Calculated properties

MgLa2SiO6 (R-3), -3.6% biaxial strain in the (0001) plane by SCAN (remark: doubtful) -> hole conductivity effective mass (directional harmonic mean) 1.740 mₑ
RbTlLi2Cd2Te4 (C222, No. 21) by HSE06 hybrid DFT (remark: doubtful) -> hole conductivity effective mass (directional harmonic mean) 0.551 mₑ
Li2InGaSe4 (I-42m, No. 121) by DFT (PBEsol) -> hole conductivity effective mass (directional harmonic mean) 0.316 mₑ, G_VRH 12.08 GPa, E_VRH 29.60 GPa, Poisson's ratio (Voigt–Reuss–Hill average) 0.225, speed of sound (longitudinal, polycrystalline) 2.725 km s⁻¹
CsKSn2As2 (P3m1, No. 156) by DFT (PBEsol) -> hole conductivity effective mass (directional harmonic mean) 0.265 mₑ, G_VRH 16.22 GPa, E_VRH 40.56 GPa, elastic constant C11 51.18 GPa, elastic constant C12 18.05 GPa
ordered In0.8Ga0.2P (I-4, No. 82) by r2SCAN meta-GGA -> hole conductivity effective mass (directional harmonic mean) 0.181 mₑ, G_VRH 37.95 GPa, E_VRH 96.77 GPa, elastic constant C11 114.0 GPa, elastic constant C12 45.84 GPa
Zr3TiO8 (I-42m), +0.8% biaxial strain in the (001) plane by DFT (PBEsol) (remark: doubtful) -> hole conductivity effective mass (directional harmonic mean) 1.632 mₑ
NaAgMnH6 (F-43m, No. 216) by PBEsol+SOC (remark: doubtful) -> hole conductivity effective mass (directional harmonic mean) 0.537 mₑ
Cu4B4TeSSe6 (P1, No. 1) by r2SCAN meta-GGA -> hole conductivity effective mass (directional harmonic mean) 0.383 mₑ
LaSn2TaO6 (Fm-3m) by SCAN+rVV10 -> hole conductivity effective mass (directional harmonic mean) 0.465 mₑ, median optical transition energy E_med 4.707 eV
ordered Mg0.5Zn0.5O (Cm, No. 8), -0.8% isotropic strain within the (001) plane by DFT (PBEsol) (remark: doubtful) -> hole conductivity effective mass (directional harmonic mean) 0.954 mₑ
YNbNi2Sn2 (R3m, No. 160) by r2SCAN meta-GGA -> hole conductivity effective mass (directional harmonic mean) 0.783 mₑ
dinitrogen oxide (N2O) (Pnma, No. 62), under 6 GPa pressure by GAM (remark: doubtful) -> hole conductivity effective mass (directional harmonic mean) 3.374 mₑ